{"compound": "polar orthorhombic (Pca21) Hf0.5Zr0.5O2 with Ca on 3.12% of the cation sites and Ta on 6.25% of the cation sites", "system": "stress-free, one Zr15Hf14Ta2CaO64 SQS, monodomain, 1 = long axis, 3 = polarization direction with fluorite as the nonpolar reference", "method": "r²SCAN", "remark": "not checked against measurements", "piezoelectric constant e33 [C/m²]": -1.33, "piezoelectric constant e31 [C/m²]": -1.97, "piezoelectric constant e32 [C/m²]": -1.65, "piezoelectric constant e15 [C/m²]": -0.28, "piezoelectric constant e24 [C/m²]": 0.73}
{"compound": "wurtzite GaN with Ca on 18.8% of the cation sites and compensating vacancies on 6.25% of the N sites", "system": "stress-free, one quasi-random Ga39Ca9N45 cell, single domain", "method": "r2SCAN+rVV10", "remark": "not checked against measurements", "piezoelectric constant e33 [C/m²]": 1.13, "piezoelectric constant e31 [C/m²]": -0.47, "piezoelectric constant e15 [C/m²]": -0.34, "piezoelectric constant e31,f of a clamped film [C/m²]": -0.87}
{"compound": "wurtzite-type ZnO containing Ce at 2.08% of cation sites and charge-balancing cation vacancies at 2.08% of cation sites", "system": "zero external stress, random alloy modelled by one Zn46CeO48 SQS, no domain walls", "method": "LDA", "remark": "not checked against measurements", "piezoelectric constant e33 [C/m²]": 1.39, "piezoelectric constant e31 [C/m²]": -0.51, "piezoelectric constant e15 [C/m²]": -0.37, "piezoelectric constant e31,f of a clamped film [C/m²]": -1.18}
{"compound": "polar orthorhombic (Pca21) HfO2 with Mg on 3.12% of the cation sites and Mo on 3.12% of the cation sites", "system": "stress-free, one Hf30MgMoO64 SQS, monodomain, 1 = long axis, 3 = polarization direction with fluorite as the nonpolar reference", "method": "PBEsol", "remark": "not checked against measurements", "piezoelectric constant e33 [C/m²]": -1.41, "piezoelectric constant e31 [C/m²]": -2.01, "piezoelectric constant e32 [C/m²]": -1.53, "piezoelectric constant e15 [C/m²]": -0.30, "piezoelectric constant e24 [C/m²]": 0.70}
{"compound": "Na and Y co-doped wurtzite ZnO (16.7% and 16.7% of cation sites, respectively)", "system": "zero external stress, random alloy modelled by one Zn32Na8Y8O48 SQS, no domain walls", "method": "r2SCAN+rVV10", "remark": "not checked against measurements; functionals disagree widely", "piezoelectric constant e33 [C/m²]": 1.58}
{"compound": "polar orthorhombic (Pca21) Hf0.5Zr0.5O2 with Sr on 6.25% of the cation sites and compensating vacancies on 3.12% of the O sites", "system": "Hf15Zr15Sr2O62 SQS (one configuration), (001) film, in-plane strain +2% biaxial, single domain, long axis labelled 1, polarization axis labelled 3 with its sense taken from the fluorite parent", "method": "r²SCAN", "remark": "not checked against measurements", "piezoelectric constant e33 [C/m²]": -1.97, "piezoelectric constant e31 [C/m²]": -3.06, "piezoelectric constant e32 [C/m²]": -2.33, "piezoelectric constant e15 [C/m²]": -0.83, "piezoelectric constant e24 [C/m²]": 0.23}
{"compound": "polar orthorhombic (Pca2_1) Hf0.5Zr0.5O2, La on 12.5% of cation sites, Ti on 6.25% of cation sites, compensating O vacancies on 3.12% of O sites", "system": "stress-free, one Hf13Zr13La4Ti2O62 SQS, monodomain, 1 = long axis, 3 = polarization direction with fluorite as the nonpolar reference", "method": "HSE06", "remark": "not checked against measurements; functionals disagree widely", "piezoelectric constant e33 [C/m²]": -0.46}
{"compound": "polar o-phase ZrO2 (Pca21, No. 29) with anion-site fractions of 1.56% N and 1.56% Cl", "system": "fully relaxed (zero stress), Zr32O62NCl supercell, single ferroelectric domain, Voigt axes 1 ∥ long lattice vector and 3 ∥ P counted from fluorite", "method": "r2SCAN+rVV10", "remark": "not checked against measurements", "piezoelectric constant e33 [C/m²]": -1.63, "piezoelectric constant e31 [C/m²]": -1.73, "piezoelectric constant e32 [C/m²]": -1.93, "piezoelectric constant e15 [C/m²]": -0.27, "piezoelectric constant e24 [C/m²]": 0.70}